formula	system	functional	calculated band gap [eV]	measured
chalcopyrite copper gallium telluride	r2SCAN+rVV10 optimized structure	PBE0	1.99	band gap 1.23 eV (chalcopyrite)